Calculations on an O vacancy with 2 N in place of 2 O beside it near the interface of amorphous HfO2 on amorphous InGaZn4O7 (0.6 Å into the amorphous InGaZn4O7 from interface 1) with HISS (remark: one site in one model; the glass itself may hold the carrier; the defect moves or rebonds away from this site; includes a wider rearrangement of the stack; the same calculation in HSE06 missed its lab check) yield a transition level above valence band of amorphous InGaZn4O7 (+2/0) of 2.91 eV.
With HSE06, we obtain for an O vacancy near the interface of amorphous Al2O3 on amorphous InGaZn4O7 (0.2 Å into the amorphous InGaZn4O7 from interface 2, at a site bonded to 1 Al + 1 In + 1 Zn) (remark: one site in one model; one charge is only metastable; the glass itself may hold the carrier; a lower structure may be missing; this method missed its lab check) a transition level above valence band of amorphous InGaZn4O7 (+2/+1) of 2.71 eV, a transition level below conduction band of amorphous InGaZn4O7 (+2/+1) of -0.24 eV, a transition level above valence band of amorphous Al2O3 (+2/+1) of 2.82 eV and a transition level below conduction band of amorphous Al2O3 (+2/+1) of 2.62 eV.